We ran HSE on tetragonal KInTe2 (I4/mcm, No. 140) and found that its theoretical E_g^dir is 2.07 eV and its ρ_calc is 4.79 g cm⁻³.